First-principles data

BaRh2Ge2 (I4/mmm) (r2SCAN structure) was studied in DFT (PBEsol), where its average Fermi velocity equals 5.95 ×10⁵ m/s.

Pd2B (Pnnm) (r2SCAN structure, axes c < a < b) was studied in LAK, where its average Fermi velocity equals 8.47 ×10⁵ m/s.

SrNiSi3 (I4mm) (r2SCAN structure) was studied in DFT (PBEsol), where its average Fermi velocity equals 7.05 ×10⁵ m/s.

Li2AgPb (F-43m) (r2SCAN structure) was studied in r2SCAN meta-GGA, where its average Fermi velocity equals 10.7 ×10⁵ m/s.

AlB2-type TaB2 (P6/mmm) (r2SCAN structure) was studied in LAK, where its average Fermi velocity equals 10.3 ×10⁵ m/s.

Within r2SCAN meta-GGA, V2H (C2/m) (r2SCAN structure, axes b < a < c) (remark: the lattice has imaginary phonons at 295 K in one or more functionals) is found to have an average Fermi velocity of 4.53 ×10⁵ m/s.

Chevrel-phase TlMo6S8 (r2SCAN structure) was studied in r2SCAN meta-GGA, where its average Fermi velocity equals 1.61 ×10⁵ m/s.

HfBeSi (P63/mmc) (r2SCAN structure) was studied in DFT (PBEsol), where its average Fermi velocity equals 6.07 ×10⁵ m/s.